Calculated properties

formula & space group & case & method & result \\
\hline
ordered MnSe₀.₂Te₀.₈ & I4̄m2 & FM & r2SCAN meta-GGA & formation energy per atom -0.6 eV atom⁻¹ \\
ordered Ga₀.₇₅Al₀.₁₂₅In₀.₁₂₅As₀.₈₇₅Sb₀.₁₂₅ & Cm & -1% [001] uniaxial strain & GFN1-xTB (tight binding) & elastic strain energy 0.583 meV per atom; uniaxial stress σ (positive in tension) -0.753 GPa \\
Nb2MoO6 & P3 & - & PET-OMAD-S (machine-learned potential) & Γ-point frequency of the computational cell's topmost phonon branch 718.7 cm^-1; energy per atom referenced to the P3̄1m-ordered phase with 67% unlike pairs -59.00 meV per atom \\
In₂B₃N₄As & Imm2 & +4.5% (001) biaxial strain, out-of-plane dimension fixed & rev-vdW-DF2 & calculated band-gap energy 0.0 eV \\
MgCrCl6 & R-3 & - & DFT (PBEsol) & formation energy per atom -1.2 eV atom⁻¹ \\
Rb2ZnGeSe4 & P42/mcm & - & DFT (PBEsol) & energy relative to the I4̄2m ordering 113.4 meV per atom \\
La₂MnFeO₆ & R3̄ & - & DFT (PBEsol) & density of states within about 0.2 eV of the Fermi energy 0.302 states/eV per atom; spin polarization around the Fermi energy -99.79 %; maximum local spin moment 3.417 Bohr magnetons \\
Zr8Co3Cu & C222 & -1% biaxial strain in the (010) plane & r2SCAN meta-GGA & calculated band-gap energy 0.0 eV \\